First-principles data

We ran LAK on r2SCAN geometries on an O atom (bonded to 1 Ga and 3 Zn; 2.73 Å from the defect) at an O vacancy (charge +2; the missing O was bonded to 1 Ga and 2 Zn; nearest metals Ga at 2.4 Å, Zn at 2.7 Å, Zn at 2.7 Å, Zn at 2.7 Å and Zn at 2.8 Å) in a-GaZnO (Ga:Zn = 1:5) (remark: such values missed their lab check; a learned potential made the glass) and found that its quadrupole coupling C_Q of ¹⁷O is -2.86 MHz. We ran HSE06 on iron diffusing interstitially in zinc-blende boron nitride (path: the lowest for long-range travel, charge 0) (remark: a rival form or path lies close; not checked against measurements) and found that its migration volume (positive if pressure raises the barrier) is 1.1 Å³, its slope of the migration barrier with tensile biaxial strain in the (001) plane (minimum over orientations) is -103 meV/%, its slope of the migration barrier with tensile biaxial strain in the (001) plane (maximum over orientations) is 32 meV/%, its slope of the migration barrier with tensile strain under uniaxial stress along [110] (minimum over orientations) is -231 meV/% and its slope of the migration barrier with tensile strain under uniaxial stress along [110] (maximum over orientations) is 127 meV/%.